DFT results

Calculations on Sc₄ZrLi₅ (P4/mmm, No. 123) with BEEF-vdW yield a density of states within about 0.2 eV of the Fermi level of 1.318 states/eV per atom.
Calculations on Sc₂GeS₄ (C2/m, No. 12) with HLE16 yield an electron effective mass of 0.99 m_e.
With BEEF-vdW, we obtain for Co₂MgSi (Fm3̄m, No. 225) a bulk modulus of 164 GPa.
Calculations on BaNbAs₂O₈ (P3̄m1, No. 164) with PBEsol+DMFT yield a largest lasting moment of a d shell in the paramagnet of 0.748 μB, a largest instantaneous moment of a d shell of 1.478 μB and a mass enhancement of the quasiparticles of 2.400.
With DFT-PBEsol, we obtain for Pb₇SSe₄Te₂ (R3̄m, No. 166) (uniaxial [112̄0] strain of +0.8%) (remark: doubtful: the gap is so narrow that the bands may be inverted) a hole mass (harmonic mean over directions) of 0.105 m_e.
Calculations on RbMgCrCl6 (P312) (spins alternating (10-10) planes) with DFT-HSE06 yield a calculated band gap of 4.3 eV.
With PBEsol+D3(BJ), we obtain for In₄P₂BiSb (Pmm2, No. 25) (uniaxial [100] strain of -1%) an energy relative to the unstrained cell of 0.598 meV/atom and a uniaxial stress, positive in tension of -0.683 GPa.
With PET-MAD-S 1.6 (machine-learned potential), we obtain for NaLa₂TlSe₃S (P1, No. 1) a shear modulus (Hill average) of 19.23 GPa, a Young's modulus (Hill average) of 48.88 GPa, a highest zone-centre vibration of the computed cell of 208.0 cm⁻¹, an energy relative to the Pm order of 3.768 meV/atom, a Poisson's ratio (Hill average) of 0.271 and a longitudinal speed of sound in a polycrystal of 3.380 km/s.
Calculations on Fe₄CoPd₂Ni (I4/mmm, No. 139) ((001) in-plane biaxial strain of +1.2%) with EAM (force field) yield a volume of 13 Å³/atom.
Calculations on iron monoboride (Cmcm, No. 63) (uniaxial [010] strain of +0.5%) with TPSS yield a magnetic moment of 0.7 μB/atom. In experiments on unstrained FeB (Pnma), the saturation moment per atom is 0.56 μB (extrapolated to 0 K).
With DFT-PBEsol, we obtain for BaAu₂SnSeO₃ (P1, No. 1) (remark: doubtful) a hole mass (harmonic mean over directions) of 1.353 m_e.
Calculations on La₂Au₆Si (P3̄m1, No. 164) with HISS yield a density of states within about 0.2 eV of the Fermi level of 0.385 states/eV per atom.
Calculations on high-temperature La₂WO₆ ((001) in-plane biaxial strain of -1.5%) with DFT-r2SCAN yield a calculated smallest direct gap of 3.320 eV.
Calculations on In₂AlAs₂Sb (P3̄m1, No. 164) (at the lattice parameters of In₂AlP₂Sb) with SCAN yield a calculated band gap of 0.0 eV.
Calculations on Cs₂TlAlCl₆ (Fm3̄m, No. 225) with DFT-PBEsol yield a hole mass (harmonic mean over directions) of 1.183 m_e.
With DFT-PBEsol, we obtain for MnInSi (Pnma) a volume of 15 Å³/atom.
With MN15, we obtain for CdSnZn₂Te₄ (Ama2, No. 40) a calculated band gap of 1.9 eV.
With DFT-PBE, we obtain for TaCoGe (Pnma, No. 62) a volume of 14 Å³/atom.
Calculations on LaCdPTe (R3̄m, No. 166) with DFT-r2SCAN yield a bulk modulus of 22 GPa.
With DFT-PBEsol, we obtain for Sr₂TaO₄ (I4/mmm, No. 139) (uniaxial [100] strain of +3%) a volume of 15 Å³/atom.
Calculations on AlSeCl (Pmmn, No. 59) (at 1.5 GPa) with PET-MAD-S 1.6+D3(BJ) (machine-learned potential) yield a volume of 21 Å³/atom.
With HSE06+D3, we obtain for carbon dioxide (P4₂/mnm, No. 136) (at 3 GPa) a calculated smallest direct gap of 9.153 eV.
Calculations on PbC2O4 (C2/c) with r2SCAN+rVV10 yield a volume of 13 Å³/atom.
Calculations on CrPd2 (P21/m) (-1.2% biaxial strain in the (001) plane) with DFT-r2SCAN yield a density of states within about 0.4 eV of the Fermi level of 0.955 states/eV per atom and a largest spin moment on one atom of 3.373 μB.
With DFT-r2SCAN, we obtain for ordered MoIn₀.₅Ga₀.₅O₄ (Imm2, No. 44) (at 5 GPa) a magnetic moment of 0.2 μB/atom.
Calculations on ordered PbZnS₀.₅Se₁.₅ (P3m1, No. 156) with DFT-HSE06 yield a formation energy of -0.6 eV/atom.
Calculations on HfZr₂VN₄ (Cm, No. 8) (uniaxial [100] strain of +1.5%) with PET-OMat-S (machine-learned potential) yield an energy relative to the unstrained cell of 2.318 meV/atom and a uniaxial stress, positive in tension of 4.408 GPa.
With DFT (LDA), we obtain for K₂SrPbSn₂O₇ (P3, No. 143) an electron effective mass of 0.74 m_e.
Calculations on ordered Mg₀.₅Cd₀.₅S (P3m1, No. 156) ((101̄0) in-plane biaxial strain of +2%) with DFT-HSE06 yield a lattice constant c of 6.758 Å, a density of 3.396 g/cm³, a mean distance to the nearest neighbour of 2.494 Å, a shortest distance from Mg to its first shell of neighbours of 2.478 Å, a longest distance from Mg to its first shell of neighbours of 2.495 Å and a strain normal to the (10-10) plane of -2.045 %.
With PET-OMat-S (machine-learned potential), we obtain for La₂AsSe (C2/c, No. 15) a formation energy of -1.8 eV/atom.
Calculations on Ba₂AgAuTe₂F₂ (P4̄m2, No. 115) with rSCAN yield a hole mass (harmonic mean over directions) of 0.490 m_e.
With DFT-HSE06, we obtain for CaTl₂Bi₂ (P6₃/mmc, No. 194) a density of states within about 0.2 eV of the Fermi level of 0.180 states/eV per atom, a shear modulus (Hill average) of 13.20 GPa, a Young's modulus (Hill average) of 34.39 GPa, an elastic constant C11 of 48.95 GPa, an elastic constant C12 of 19.16 GPa and an elastic constant C13 of 19.87 GPa.